Computed values

r²SCAN+rVV10 run on Sr5CrN5 (strontium chromium nitride) (C2/m) finished: E_f = -1.02 eV atom⁻¹
r²SCAN, from the Fermi surface run on Nb5SiB2 (I4/mcm) finished: average plasma frequency = 3.12 eV
r²SCANh, of the electrons alone, at long wavelengths run on alpha-quartz-type GaAsO4 (P3121) finished: birefringence = 0.024, refractive index = 1.673
r²SCAN+rVV10 run on ordered InAs0.25P0.75 (I-42m) finished: E_f = -0.35 eV atom⁻¹
DD-r²SCANH with spin-orbit coupling run on CdNb2O6 (Pbcn) finished: computed energy gap = 5.86 eV
r²SCAN run on intermetallic Zr5AgPb3 (P6_3/mcm) (remark: the magnetic order is undecided) finished: max. atomic moment = 0.04 μB, net magnetization = 0.02 T, magnitude of the spin polarisation P at the Fermi energy = 0.00 %, energy of the lowest non-ferromagnetic order relative to the ferromagnetic state = 0.0 meV per magnetic atom
r²SCAN, at 300 K with vibrations run on tetragonal Mg2TiO4 finished: mean atomic volume at T = 300 K (r²SCAN, lattice vibrations included) = 10.85 Å³ per atom
DD-RSH-CAM with spin-orbit coupling run on Li3Ca2SbO6 (C2/m) finished: computed energy gap = 6.93 eV
r²SCAN+U run on LiVSi2O6 (C2/c) finished: computed minimum direct band gap = 1.84 eV
r²SCAN run on κ-Zr9Mo4Co(11-20), spin polarization neglected finished: E_surf = 2.10 J m⁻²
r²SCAN+U run on V5O6(BO3) (Cmc21) finished: E_f = -2.48 eV atom⁻¹
a fit to the RPA's screening (on r²SCAN's bands) run on ScGaO3 (scandium gallium oxide) (C2/m) finished: inverse screening length = 1.44 Å⁻¹